Computed values

H-covered Ge(111) with one adatom bound to each topmost Ge, etch step (*Ge)GeF3 + H2O(g) → *GeH + GeF3(OH)(g) (H2O breaking the last Ge-Ge back bond), computational cell spanning 1.25 nm² in the surface plane | HSE06-D3(BJ)//r²SCAN+rVV10 (remark: its k-points omit Γ, so the gap may be too wide) | computed gap of the thin slab with its surface states (before the step): 1.82 eV | highest occupied level of the slab (before the step, relative to vacuum): -5.74 eV | lowest unoccupied level of the slab (before the step, relative to vacuum): -3.93 eV | computed gap of the thin slab with its surface states (at the transition state): 1.81 eV | computed gap of the thin slab with its surface states (after the step, with any gaseous product gone): 1.82 eV | highest occupied level of the slab (after the step, with any gaseous product gone, relative to vacuum): -4.87 eV
amorphous SiO2 with a surface OH density of 4.1 nm⁻², reaction O-H* + O-Ti(C5H5)(NMe2)2* → (O)2Ti(C5H5)(NMe2)* + HNMe2 (later ligand exchange; following O-H* + TiCp(NMe2)3 → O-Ti(C5H5)(NMe2)2* + HNMe2; the grafted Ti is bonded to one O of the surface), calculated in a cell of 1.45 square nanometers | HSE06-D3(BJ)//r²SCAN+rVV10 (remark: one patch of a glass that a learned potential made) | computed gap of the thin slab with its surface states (before the step): 4.05 eV | highest occupied level of the slab (before the step, relative to vacuum): -5.74 eV | lowest unoccupied level of the slab (before the step, relative to vacuum): -1.69 eV | computed gap of the thin slab with its surface states (after the step, with any gaseous product gone): 4.49 eV | highest occupied level of the slab (after the step, with any gaseous product gone, relative to vacuum): -6.19 eV | lowest unoccupied level of the slab (after the step, with any gaseous product gone, relative to vacuum): -1.70 eV
clean MgO(100) surface, etch step CF3I(g) → CF3 (on 2 Mg and 1 O) + I (on 2 Mg), with the surface's Mg-O parted (CF3I breaking its C-I bond), computational cell spanning 1.41 nm² in the surface plane | r²SCAN+rVV10 | computed gap of the thin slab with its surface states (before the step): 4.07 eV | computed gap of the thin slab with its surface states (at the transition state): 1.27 eV | computed gap of the thin slab with its surface states (with the products adsorbed): 2.77 eV
hydroxylated monoclinic ZrO2(001) surface bearing 7.5 bridging OH per nm², reaction O-AlMe(OiPr)* + H2O → O-Al(OH)(OiPr)* + CH4 (co-reactant's ligand exchange; following O-H* + AlMe2(OiPr) → O-AlMe(OiPr)* + CH4; the grafted Al is bonded to two O and one OH of the surface), calculated in a cell of 1.07 square nanometers | r²SCAN+rVV10 | computed gap of the thin slab with its surface states (before the step): 3.74 eV | computed gap of the thin slab with its surface states (after the step, with any gaseous product gone): 4.32 eV
bare diamond(100) surface in its (2×1) symmetric-dimer reconstruction, etch step CF4(g) → CF3 (on 1 C) + F (on 1 C) (CF4 breaking its C-F bond), computational cell spanning 1.01 nm² in the surface plane | HSE06-D3(BJ)//r²SCAN+rVV10 (remark: its k-points omit Γ, so the gap may be too wide; r2SCAN+rVV10's magnetism here may be an artefact) | computed gap of the thin slab with its surface states (before the step): 2.64 eV | highest occupied level of the slab (before the step, relative to vacuum): -6.36 eV | lowest unoccupied level of the slab (before the step, relative to vacuum): -3.73 eV | computed gap of the thin slab with its surface states (at the transition state): 1.94 eV | computed gap of the thin slab with its surface states (with the products adsorbed): 2.75 eV
amorphous HfO2 with 6.7 OH per nm², reaction O-ZrCl3* + H2O → O-ZrCl2(OH)* + HCl (co-reactant's ligand exchange; following O-H* + ZrCl4 → O-ZrCl3* + HCl; the grafted Zr is bonded to one O and one OH of the surface), 1.19 nm² cell | HSE06-D3(BJ)//r²SCAN+rVV10 (remark: one patch of a glass that a learned potential made) | computed gap of the thin slab with its surface states (before the step): 5.03 eV | highest occupied level of the slab (before the step, relative to vacuum): -7.66 eV | lowest unoccupied level of the slab (before the step, relative to vacuum): -2.63 eV | computed gap of the thin slab with its surface states (after the step, with any gaseous product gone): 5.35 eV | highest occupied level of the slab (after the step, with any gaseous product gone, relative to vacuum): -6.83 eV | lowest unoccupied level of the slab (after the step, with any gaseous product gone, relative to vacuum): -1.49 eV
(100)-oriented Si0.5Ge0.5 with a 2×1 surface whose dimer atoms each carry one H, etch step H(g) → H (on the site's neighbour Si), with the surface's Ge-Si parted (the first reaction of H• near the Si-Si back bond of (*GeH)(*Si)2SiH), near the site: one Si that starts bonded to Si at 2.35, Ge at 2.38, Ge at 2.40 and Ge at 2.41 Å, 1.22 nm² cell | HSE06-D3(BJ)//r²SCAN+rVV10 (remark: its k-points omit Γ, so the gap may be too wide; one random arrangement of the alloy) | computed gap of the thin slab with its surface states (before the step): 2.07 eV | highest occupied level of the slab (before the step, relative to vacuum): -5.27 eV | lowest unoccupied level of the slab (before the step, relative to vacuum): -3.20 eV | computed gap of the thin slab with its surface states (with the products adsorbed): 0.81 eV
clean In0.5Ga0.5As(110) surface, etch step COF2(g) → COF (on 1 As) + F (on 1 In) (COF2 breaking its C-F bond), computational cell spanning 1.46 nm² in the surface plane | HSE06-D3(BJ)//r²SCAN+rVV10 (remark: its k-points omit Γ, so the gap may be too wide; the alloy is an ordered stand-in; the saddle covers only a later part of the step) | computed gap of the thin slab with its surface states (at the transition state): 1.99 eV
Si(100)-2×1 with the dangling bond of every dimer atom saturated by one Br, etch step (*Si)2(*SiBr)SiBr + H2O(g) → (*Si)2(*SiBr)Si(OH) + HBr(g) (H2O replacing Br), computational cell spanning 1.18 nm² in the surface plane | HSE06-D3(BJ)//r²SCAN+rVV10 (remark: its k-points omit Γ, so the gap may be too wide) | computed gap of the thin slab with its surface states (before the step): 1.93 eV | highest occupied level of the slab (before the step, relative to vacuum): -6.26 eV | lowest unoccupied level of the slab (before the step, relative to vacuum): -4.33 eV | computed gap of the thin slab with its surface states (after the step, with any gaseous product gone): 1.94 eV | highest occupied level of the slab (after the step, with any gaseous product gone, relative to vacuum): -6.23 eV | lowest unoccupied level of the slab (after the step, with any gaseous product gone, relative to vacuum): -4.29 eV